DFT results

PBEsol+D3 predicts that Ca2LiNSe (P4/mmm) has an average volume per atom of 17.8 Å^3/atom.
optB88-vdW predicts that Sn2ZrS3Te3 (P3m1) has an average volume per atom of 28.4 Å^3/atom.
r2SCAN+SOC gives Ag3Ca2 (P-3m1) an average volume per atom of 26.1 Å^3/atom.
GGA-PBEsol predicts that MgBa4Te5 (R-3m) has an average volume per atom of 38.2 Å^3/atom.